Computed values

With r2SCAN-L, we obtain for intermetallic Sc4Ru in I4/m a calculated band gap of 0.00 eV.

With HSE06, we obtain for the strontium titanium ruthenium oxide Sr2TiRuO6 in P4/mmm (ordered P4/mmm structure with 67% unlike-atom pairs) a density of states within about 0.4 eV of the Fermi level of 0.286 states/eV per atom.

Calculations on B5P2AsSb2 in R3m (ordered R3m structure with 25% unlike-atom pairs) with r2SCAN yield a volume of 14.6 Å³ per atom.

With HSE06, we obtain for the cesium copper fluoride CsCuF6 in R-3 (in the CsAuF6 lattice) a mean distance to the nearest neighbour of 1.946 Å and a mean distance from the Cu site to its 6 nearest neighbours of 1.754 Å.

Calculations on SrCaMg4Al4N8 in P1 (under biaxial strain of +1.5% in the (001) plane) with vdW-DF2 yield a volume of 13.0 Å³ per atom.

Calculations on the lithium zinc nickel fluoride Li2ZnNiF7 in Ima2 with PBE+U yield a formation energy of -2.54 eV per atom.

With r2SCAN, we obtain for the calcium copper zirconium sulfide CaCu2ZrS4 in I222 (P = 3 GPa) a median energy of the optical transitions of 3.960 eV.

Calculations on Lu2FeGaC in P4/mmm with PBEsol yield a density of states within about 0.2 eV of the Fermi level of 0.583 states/eV per atom.

Calculations on CdPb4SSe4 in I4/m with PET-MAD-S 1.6 (machine-learned potential) yield an elastic constant C44 of 14.31 GPa, a Poisson's ratio (Hill average) of 0.304, a longitudinal speed of sound in a polycrystal of 3.194 km/s, a transverse speed of sound in a polycrystal of 1.696 km/s and an elastic Debye temperature of 186.4 K.

With MS1, we obtain for the cesium copper zirconium telluride Cs2Cu2ZrTe4 in C222 (-2.25% biaxial (001) strain at constant perpendicular cell length) a calculated band gap of 1.43 eV.

Experimentally, unstrained NiAs2 (β, rammelsbergite, marcasite type, Pnnm) has a band gap of 0.05 eV (ceramic, thermal gap, approximate, from data at 400-500 K, resistivity vs temperature). With r2SCAN+rVV10, we obtain for rammelsbergite (nickel diarsenide) (under biaxial strain of +0.75% in the (001) plane) a calculated band gap of 0.00 eV.

With PET-OMat-S (machine-learned potential), we obtain for intermetallic AlGa2 in I4/mmm a formation energy of 0.04 eV per atom.